First-principles data

According to RPBE, cubic NbN (niobium nitride) (Fm-3m, cubic) ((100) equi-biaxial tensile straining with free Poisson relaxation perpendicular to the plane) (remark: in r2SCAN the structure is unstable, or nearly so, even before it's strained) has a mean in-plane true stress (at 12% biaxial strain) of 33.9 GPa, a mean in-plane true stress (at 14% biaxial strain) of 34.2 GPa and a mean in-plane true stress (at 16% biaxial strain) of 33.4 GPa.
According to PBEsol, GeTe (R3m) (polar rhombohedral structure, in biaxial tension in (10-10), equal strains in the plane, free along its normal) (remark: past the first instability in r2SCAN) has a mean in-plane true stress (at 18% biaxial strain) of 4.79 GPa and a mean in-plane true stress (at 20% biaxial strain) of 4.63 GPa.
According to PBEsol, cubic SiC (F-43m, cubic) ((100) equi-biaxial tensile straining with free Poisson relaxation perpendicular to the plane) has a mean in-plane true stress (at 0.8% biaxial strain) of 3.36 GPa, a mean in-plane true stress (at 2% biaxial strain) of 8.05 GPa, a mean in-plane true stress (at 4% biaxial strain) of 15.0 GPa, a mean in-plane true stress (at 6% biaxial strain) of 21.2 GPa, a mean in-plane true stress (at 8% biaxial strain) of 26.6 GPa and a mean in-plane true stress (at 10% biaxial strain) of 31.4 GPa.